DFT results

Formula  Symmetry  System  Functional  Remark  Result
Bi1 Gd1 Pd1(110)  #216  t_film = 4.7 Å  PBEsol+SOC  -  surface energy 1.03 J/m2
La1 Rh4 Sn6(001)  #121  t_film = 9.6 Å  HSE06  doubtful: it includes the strain energy of another functional's geometry  surface energy 1.14 J/m2
Al4 Au3 Ca2 Mg1  #21  substitutional Pb impurity at the Al site (PbAl) (site 1 of 3), substitution level 1/12  PBEsol  doubtful: it relaxed to a cell whose proportions differ from the given one's by over 8%  density of states within about 0.4 eV of the Fermi level 0.487 states/eV per atom
Ag1 Cl6 Cs2 Pb1  #87  neutral Ag-on-Cl antisite (AgCl), 40-atom simulation cell  HSE12s  -  density of states within about 0.4 eV of the Fermi level 0.127 states/eV per atom
In1 Ni3  #221  substitutional Be impurity at the Ni site (BeNi), substitution level 1/24  PBEsol  -  substitution energy -0.18 eV
Mg8Pd2Sn3  Cmmm  -  r2SCAN+rVV10  doubtful: it includes the strain energy of another functional's geometry  formation energy -0.28 eV/atom
Mo7 Ta1(10-10)  #166  t_film = 6.4 Å  PBEsol  -  work function 4.12 eV
Hf2 S3(010)  #12  t_film = 10.6 Å  WC  -  density of states within about 0.2 eV of the Fermi level 0.447 states/eV per atom
Ca1 Sn2  -  (10-10)-oriented slab, ca. 12 Å thick, outermost tin exchanged for germanium  LDA  -  density of states within about 0.2 eV of the Fermi level 0.588 states/eV per atom
Al2 In3 P3 Sb2  #44  -  MS2  -  theoretical band gap 0.85 eV
As10 B23 Hg2 P10 Sb5  #5  far configuration  SOGGA  -  theoretical gap between filled and empty levels 0.125 eV
LaZn4  Cmcm  (110) surface, 21.3 Å film  HISS  -  work function 3.58 eV
Rb4OBr2  I4/mmm  (001) surface, 8.5 Å film  HSE06  -  theoretical band gap 2.00 eV
Co3 Rh1 Sb12  #148  substitutional Bi impurity at the Sb site (BiSb) (next to 1 Co, 1 Rh and 2 Sb), substitution level 1/24  LC-ωPBE  -  theoretical widest gap near the Fermi level 3.998 eV; theoretical gap between filled and empty levels 3.998 eV
Au1 Cu1 Rh2 Sc4  #166  substitutional Co impurity at the Cu site (CoCu), substitution level 1/4  HSE06  -  substitution energy 0.53 eV
CaZn4Al2  I4/mmm  neutral Zn vacancy, 28-atom cell  vdW-DF-cx  -  density of states within about 0.4 eV of the Fermi level 0.348 states/eV per atom